{"compound": "Ni2PtCo2Mn3", "space_group": "Fmm2, #42", "method": "DFT-PBEsol", "remark": "doubtful", "mean atomic volume [Å^3/atom]": 11.5}
{"compound": "PbH2S2", "space_group": "P-3m1", "method": "r2SCAN+rVV10", "theoretical bandgap energy [eV]": 1.42}
{"compound": "Cd7Se3Te4", "space_group": "R3m, #160", "method": "bond-order (force field)", "mean atomic volume [Å^3/atom]": 31.1}
{"compound": "magnesium scandium selenide (MgSc2Se4)", "space_group": "I-4, #82", "method": "DFT-HSE06", "second-order elastic constant C33 [GPa]": 33.90, "second-order elastic constant C44 [GPa]": 13.28, "Hill-averaged Poisson ratio": 0.327, "polycrystalline longitudinal elastic wave velocity vl [km s⁻¹]": 3.238, "vt (polycrystal) [km s⁻¹]": 1.643, "Debye characteristic temperature from elastic data [K]": 176.7}
{"compound": "C6H12N3OP", "space_group": "R3m, #160", "system": "at 2 GPa", "method": "rVV10", "direction-averaged hole mass mh (harmonic mean) [m₀]": 1.950}
{"compound": "C16H20S2", "space_group": "P-1", "system": "at 2 GPa", "method": "rVV10", "remark": "without LO-TO splitting", "highest Γ-point phonon frequency [cm⁻¹]": 3142}
{"compound": "Pd6CoFe", "space_group": "P4/mmm, #123", "system": "at 7.5 GPa", "method": "DFT-PBEsol", "magnetic moment [μ_B/atom]": 0.89}
{"compound": "Ru21B6Sn2", "space_group": "Fm-3m, #225", "method": "DFT-r2SCAN", "calculated density [g cm⁻³]": 11.07, "average nearest-neighbor distance [angstrom]": 2.288, "unit cell dimension a [angstrom]": 11.33, "mean first-shell distance ⟨R⟩ for the Ru site [angstrom]": 2.335}
{"compound": "MnFe3Co2Ni2", "space_group": "Amm2", "system": "at 15 GPa", "method": "DFT-r2SCAN", "magnetic moment [μ_B/atom]": 1.94}
{"compound": "Sc6SnTe4S", "space_group": "C2/m", "method": "r2SCAN+rVV10", "enthalpy of formation [eV per atom]": -1.37}
{"compound": "sulfur (S)", "space_group": "Cmcm, #63", "system": "at 1.5 GPa", "method": "DFT-r2SCAN", "me* [m₀]": 0.29}
{"compound": "Mg3Cd3S2Se4", "space_group": "P3m1, #156", "method": "DFT-HSE06", "theoretical Eg (direct) [eV]": 2.262, "direction-averaged hole mass mh (harmonic mean) [m₀]": 0.519}
{"compound": "Ag12NbZrSb2", "space_group": "I4/mmm, #139", "system": "on the lattice of ZrNbPd12Sb2", "method": "DFT-HSE06", "theoretical bandgap energy [eV]": 0.00}
{"compound": "ordered In0.75Ga0.25Se", "space_group": "R3m, #160", "method": "r2SCAN+D3(BJ)", "me* [m₀]": 0.12}
{"compound": "Al3Cu2Ir2", "space_group": "I4mm, #107", "method": "DFT-HSE06", "theoretical bandgap energy [eV]": 0.00}
{"compound": "C14H10As4", "space_group": "P-1", "method": "DFT (LDA)", "remark": "doubtful: it includes the strain energy of another functional's geometry", "enthalpy of formation [eV per atom]": 0.17}
{"compound": "ordered Ni3Al0.5Ga0.5Si2", "space_group": "P6/mmm, #191", "method": "PET-OMat-S (machine-learned potential)", "enthalpy of formation [eV per atom]": -0.47}
{"compound": "Sr4N2HCl", "space_group": "R-3m, #166", "method": "DFT-PBEsol", "mean atomic volume [Å^3/atom]": 20.9}
{"compound": "Ga2NiRh3", "space_group": "P-3m1, #164", "system": "-2% uniaxial strain along [1-100]", "method": "DFT-r2SCAN", "density of states N(E) averaged over approximately EF ± 0.2 eV [states/eV per atom]": 0.469, "spin polarisation near the Fermi level [%]": -53.13, "maximum local spin moment [μB]": 0.982, "energy relative to the unstrained structure [meV per atom]": 4.230, "uniaxial stress (+ tensile, − compressive) [GPa]": -4.380}
{"compound": "Ca2Nb2Ni11Pd", "space_group": "I4/mmm", "method": "DFT-r2SCAN", "enthalpy of formation [eV per atom]": -0.06}
{"compound": "ordered In0.2Ga0.8P0.4Sb0.6", "space_group": "Imm2, #44", "method": "DFT-r2SCAN", "unit cell dimension a [angstrom]": 4.193, "cell length b [angstrom]": 21.19, "cell length c [angstrom]": 5.886, "calculated density [g cm⁻³]": 5.212, "average nearest-neighbor distance [angstrom]": 2.496}
{"compound": "hexagonal La2O3", "space_group": "P-3m1", "system": "-1% biaxial strain in the (11-20) plane", "method": "DFT (LDA)", "theoretical Eg (direct) [eV]": 3.838, "expt.": "La2O3 (C-form, Ia-3): optical gap = 5.6 eV (film, onset of strong absorption, UV absorption edge)"}
{"compound": "TiMnCo2", "space_group": "P4/mmm", "method": "DFT-r2SCAN", "remark": "doubtful", "mean atomic volume [Å^3/atom]": 12.5}
{"compound": "W7Nb", "space_group": "P4/mmm, #123", "system": "at 16 GPa", "method": "DFT-r2SCAN", "theoretical bandgap energy [eV]": 0.00}
{"compound": "SnSi8C", "space_group": "R3m, #160", "system": "at 9 GPa", "method": "DFT-PBEsol", "mean atomic volume [Å^3/atom]": 17.6}
{"compound": "NiCu5Cr2", "space_group": "I4/mmm, #139", "method": "DFT-r2SCAN", "magnetic moment [μ_B/atom]": 1.12}
{"compound": "CdBaCs2As2", "space_group": "I4mm, #107", "method": "DFT-HSE06", "mean atomic volume [Å^3/atom]": 39.0}
{"compound": "Hg3MnSe4", "space_group": "P-43m, #215", "system": "-0.5% biaxial strain in the (111) plane", "method": "r2SCAN+rVV10", "mean atomic volume [Å^3/atom]": 27.9}
{"compound": "ZnCdMgS3", "space_group": "P63mc, #186", "method": "MACE-MPA-0 (machine-learned potential)", "remark": "without LO-TO splitting", "highest Γ-point phonon frequency [cm⁻¹]": 350}
{"compound": "ZnPt6Sb", "space_group": "P4/mmm, #123", "system": "-2.4% biaxial strain in the (001) plane", "method": "DFT-r2SCAN", "unit cell dimension a [angstrom]": 3.873, "cell length c [angstrom]": 8.205, "calculated density [g cm⁻³]": 18.32, "average nearest-neighbor distance [angstrom]": 2.738, "distance from zinc to the closest atom in its first coordination shell [angstrom]": 2.738, "longest Zn–neighbour distance in the first coordination sphere [angstrom]": 2.758}
{"compound": "LiAgPb2S3", "space_group": "Cm", "method": "WC", "me* [m₀]": 0.24}
{"compound": "TiAg2SSe2", "space_group": "Cmc21, #36", "method": "DFT-HSE06", "theoretical Eg (direct) [eV]": 1.368}